{"formula": "hexagonal Zr3FeAl3Si2", "sg": "P-62m", "case": "Hf substituting for Zr, Hf doping level: 16.7%", "xc": "HSE06", "density of states within about 0.4 eV of the Fermi level [states/eV per atom]": 0.415}
{"formula": "trigonal Ir2BiO6", "sg": "P-31m", "case": "neutral Bi-on-Ir antisite, periodic cell with 27 atoms", "xc": "r2SCAN", "remark": "not the ground state", "density of states within about 0.4 eV of the Fermi level [states/eV per atom]": 0.445, "spin polarisation near the Fermi level [%]": -29.88, "net spin moment of the cell [μB]": 4.997, "largest spin moment on one atom [μB]": 0.548}
{"formula": "hexagonal Pt2Sn3", "sg": "P63/mmc", "case": "Ni substituting for Sn (10-fold site), Ni doping level: 5.56%", "xc": "PBEsol", "density of states within about 0.4 eV of the Fermi level [states/eV per atom]": 0.396}
{"formula": "monoclinic Sc4P2SeS", "sg": "C2/c", "xc": "HSEsol", "density of states within about 0.4 eV of the Fermi level [states/eV per atom]": 0.295}
{"formula": "tetragonal CoSiGe", "sg": "P4/nmm", "xc": "HSE06", "density of states within about 0.4 eV of the Fermi level [states/eV per atom]": 0.246}
{"formula": "monoclinic MgAg5Ga6", "sg": "C2/m", "xc": "LDA", "density of states within about 0.4 eV of the Fermi level [states/eV per atom]": 0.322}
{"formula": "hexagonal ZrRhSn", "sg": "P-62c", "case": "Bi substituting for Sn, 1 out of 12", "xc": "r2SCAN+SOC", "density of states within about 0.4 eV of the Fermi level [states/eV per atom]": 0.357}
{"formula": "Hf2InN", "sg": "P63/mmc", "case": "Zr substituting for Hf, 1 in 16", "xc": "HSE06", "density of states within about 0.4 eV of the Fermi level [states/eV per atom]": 0.288}